DFT results

| Formula | Space group | Functional | Result |
|---|---|---|---|
| Cu5S3Se | R3m | DFT-r2SCAN | magnetic moment per atom 0.00 μ_B/atom |
| As6CsSc12Te9 | P-62m | r²SCAN+rVV10 | cell volume per atom 28.4 Å3/atom |
| Eu3GaO (europium gallium oxide) | I4/mcm | DFT-r2SCAN | cell volume per atom 24.2 Å3/atom |
| HfP2S6 | R3 | HSE06+D3 | calculated direct band gap 2.82 eV; calculated band gap with SOC 2.75 eV; ρ 3.61 g cm⁻³; energy relative to competing phases -9 meV atom⁻¹ |